Calculated properties

With transition-state theory on rev-vdW-DF2//r²SCAN+rVV10, we obtain for the etch step (*Si)2(*SiH)CF + HF(g) → (*Si)(*SiH)CHF + *SiF (HF breaking the C-Si back bond; C in place of the reacting Si atom) on dimerized Si(100)-(2×1) with one terminal Si-H bond per dimer atom (in-plane cell area of 1.18 nm²) (remark: r2SCAN+rVV10 missed its lab check on barriers) a log10(r/s⁻¹) for barrier crossing per vacant site from the gas at 1 Torr and 25 °C of -17.5, a log10(r/s⁻¹) for barrier crossing per vacant site from the gas at 1 Torr and 250 °C of -8.7, a log10(r/s⁻¹) for barrier crossing per vacant site from the gas at 1 Torr and 600 °C of -3.9, a log base 10 of the per-second reaction rate constant of the adsorbed species at 25 °C of -13.4, a log base 10 of the per-second reaction rate constant of the adsorbed species at 250 °C of -2.3 and a log base 10 of the per-second reaction rate constant of the adsorbed species at 600 °C of 3.6.